{"formula": "Sn2GeSi3C2", "sg": "Pm", "xc": "DFT-HSE06", "DOS near EF (about ±0.4 eV) [states/eV per atom]": 0.110}
{"formula": "ZrCuAgSi₂", "sg": "F222", "xc": "optPBE-vdW", "DOS near EF (about ±0.4 eV) [states/eV per atom]": 0.316, "ΔH_mix relative to ZrCu₂Si₂ (I4/mmm) and ZrAg₂Si₂ (I4/mmm) [meV/atom]": 34.51}
{"formula": "MgLa₂YO", "sg": "P4/mmm", "xc": "r2SCAN+SOC", "DOS near EF (about ±0.4 eV) [states/eV per atom]": 0.805}
{"formula": "Sc₃URe₈", "sg": "P3m1", "xc": "DFT-r2SCAN", "DOS near EF (about ±0.4 eV) [states/eV per atom]": 0.813, "spin polarization P close to the Fermi level [%]": 3.34, "largest local spin magnetic moment μ_spin [μB]": 1.772}
{"formula": "Sr₂Pt₄Zn₃Ga", "sg": "C222", "case": "gold-for-zinc substitution (Au_Zn) (4-fold site), 1/9 substitution", "xc": "MS-B86bl", "DOS near EF (about ±0.4 eV) [states/eV per atom]": 0.316}
{"formula": "Hf4Zn5GaAl6", "sg": "Cm", "case": "close pair", "xc": "DFT-PBEsol", "remark": "doubtful: the average over energy may be far from the value at the Fermi level itself, and can even change the other way", "DOS near EF (about ±0.4 eV) [states/eV per atom]": 0.274}
{"formula": "FeCoPd6", "sg": "P4/mmm", "case": "Ir substituting for Co, 1 in 4", "xc": "DFT-r2SCAN", "DOS near EF (about ±0.4 eV) [states/eV per atom]": 0.837, "spin polarization P close to the Fermi level [%]": -46.00, "net spin magnetisation per cell [μB]": 29.37, "largest local spin magnetic moment μ_spin [μB]": 3.535}
{"formula": "RuCo₄Cu₉", "sg": "P6̄m2", "xc": "rVV10", "DOS near EF (about ±0.4 eV) [states/eV per atom]": 0.811, "spin polarization P close to the Fermi level [%]": -43.05, "largest local spin magnetic moment μ_spin [μB]": 1.490}
{"formula": "Re₂VSe₅Te", "sg": "Cm", "xc": "OFR2", "DOS near EF (about ±0.4 eV) [states/eV per atom]": 0.411}
{"formula": "WC-type TaN", "case": "iridium-for-tantalum substitution (Ir_Ta), 1/18 substitution", "xc": "DFT-PBEsol", "DOS near EF (about ±0.4 eV) [states/eV per atom]": 0.098}
{"formula": "NiAuIn₄", "sg": "P4/mmm", "case": "neutral nickel monovacancy (V_Ni), calculated in a cell of 24 atoms", "xc": "HISS", "DOS near EF (about ±0.4 eV) [states/eV per atom]": 0.328}
{"formula": "IrRhCoAl3", "sg": "P4mm", "case": "Pt substituting for Ir, 1 in 4", "xc": "DFT-r2SCAN", "DOS near EF (about ±0.4 eV) [states/eV per atom]": 0.252, "spin polarization P close to the Fermi level [%]": 37.13, "net spin magnetisation per cell [μB]": 2.546, "largest local spin magnetic moment μ_spin [μB]": 0.938}
{"formula": "WPt₉Cu₂", "sg": "P4/mmm", "case": "nickel-for-copper substitution (Ni_Cu), 1/8 substitution", "xc": "DFT-r2SCAN", "DOS near EF (about ±0.4 eV) [states/eV per atom]": 0.867, "spin polarization P close to the Fermi level [%]": -2.87}
{"formula": "AlB2-type MgB2", "sg": "P6/mmm", "case": "Y substituting for Mg, 1 in 8", "xc": "N12", "DOS near EF (about ±0.4 eV) [states/eV per atom]": 0.207}
{"formula": "Sr₂Ca₂Pt₂Pd", "sg": "R3m", "xc": "vdW-DF-C09", "DOS near EF (about ±0.4 eV) [states/eV per atom]": 0.305, "ΔH_mix relative to Ca₄Pt₂Pd (R3̄m) and Sr₄Pt₂Pd (R3̄m) [meV/atom]": 20.71}
{"formula": "Li₂PdSb", "sg": "F4̄3m", "case": "neutral palladium-on-lithium antisite (Pd_Li) (next to 4 Li and 4 Pd), calculated in a cell of 32 atoms", "xc": "mBEEF", "DOS near EF (about ±0.4 eV) [states/eV per atom]": 0.320}
{"formula": "Ni₂GaGeO₆", "sg": "R3", "case": "iron-for-gallium substitution (Fe_Ga), 1/4 substitution", "xc": "BEEF-vdW", "DOS near EF (about ±0.4 eV) [states/eV per atom]": 0.343, "spin polarization P close to the Fermi level [%]": 51.94, "net spin magnetisation per cell [μB]": 14.13, "largest local spin magnetic moment μ_spin [μB]": 2.202}
{"formula": "La₂RhPtP₂", "sg": "P3m1", "case": "neutral lanthanum monovacancy (V_La), calculated in a cell of 54 atoms", "xc": "DFT (LDA)", "DOS near EF (about ±0.4 eV) [states/eV per atom]": 0.515}
{"formula": "Fe2AlSi", "sg": "P4/mmm", "xc": "DFT-PBEsol", "DOS near EF (about ±0.4 eV) [states/eV per atom]": 0.851}
{"formula": "In₄BSb₅", "sg": "Cm", "case": "gallium-for-indium substitution (Ga_In) (site 1 of 2), 1/12 substitution", "xc": "DFT (LDA)", "DOS near EF (about ±0.4 eV) [states/eV per atom]": 0.077}
{"formula": "Y₃SeS₂", "sg": "P3̄m1", "case": "hafnium-for-yttrium substitution (Hf_Y) (next to 6 S), 1/12 substitution", "xc": "DFT (LDA)", "DOS near EF (about ±0.4 eV) [states/eV per atom]": 0.467}
{"formula": "NiAu2Zn", "sg": "P4/mmm", "case": "neutral Au vacancy, 32-atom cell", "xc": "HSE12s", "DOS near EF (about ±0.4 eV) [states/eV per atom]": 0.261}
{"formula": "IrCoRhAl₄", "sg": "Amm2", "xc": "DFT-HSE06", "DOS near EF (about ±0.4 eV) [states/eV per atom]": 0.296}
{"formula": "Ba₄BiSe₂", "sg": "I4₁/amd", "xc": "r2SCAN+SOC", "remark": "doubtful: the average over energy may be far from the value at the Fermi level itself, and can even change the other way", "DOS near EF (about ±0.4 eV) [states/eV per atom]": 0.648}
{"formula": "Sr₄AuZn₃", "sg": "Pmm2", "xc": "DFT-r2SCAN", "DOS near EF (about ±0.4 eV) [states/eV per atom]": 0.749}
{"formula": "TaWMoP₃", "sg": "R3", "case": "zirconium-for-tantalum substitution (Zr_Ta), 1/4 substitution", "xc": "r2SCAN+SOC", "DOS near EF (about ±0.4 eV) [states/eV per atom]": 0.436}
{"formula": "Hf2TaSSe5", "case": "sheet", "xc": "optB88-vdW", "remark": "doubtful", "DOS near EF (about ±0.4 eV) [states/eV per atom]": 0.395}
{"formula": "MgTi₂Rh₃", "sg": "P4/mmm", "xc": "SG4", "DOS near EF (about ±0.4 eV) [states/eV per atom]": 0.764}
{"formula": "RhAu₂Zn₃", "sg": "P4/mmm", "xc": "DFT-HSE06", "DOS near EF (about ±0.4 eV) [states/eV per atom]": 0.204, "Voigt–Reuss–Hill shear modulus [GPa]": 46.04, "Young's modulus E in the Hill approximation [GPa]": 124.1, "elastic modulus C11 [GPa]": 183.4, "elastic modulus C12 [GPa]": 111.0, "elastic modulus C13 [GPa]": 118.6}
{"formula": "orthorhombic La₂CoO₄", "xc": "vdW-DF2", "DOS near EF (about ±0.4 eV) [states/eV per atom]": 0.351, "spin polarization P close to the Fermi level [%]": -59.25, "largest local spin magnetic moment μ_spin [μB]": 1.590, "experimental value": "ordered moment 2.9 μB (for Co)"}
{"formula": "TaRu₃B", "sg": "Pm3̄m", "case": "neutral tantalum-on-ruthenium antisite (Ta_Ru), calculated in a cell of 35 atoms", "xc": "DFT-HSE06", "DOS near EF (about ±0.4 eV) [states/eV per atom]": 0.287}
{"formula": "Ti₆VMoC₄", "sg": "R3m", "xc": "r2SCAN+SOC", "DOS near EF (about ±0.4 eV) [states/eV per atom]": 0.708}